{"compound": "BHF/Mo(111)", "method": "rev-vdW-DF2", "shortest adsorbate-to-substrate B–Mo bond distance [Å]": 2.28, "shortest adsorbate-to-substrate H–Mo bond distance [Å]": 1.87, "shortest adsorbate-to-substrate F–Mo bond distance [Å]": 2.43, "d_B–H of the adsorbed species [Å]": 1.32, "d_B–F of the adsorbed species [Å]": 1.44}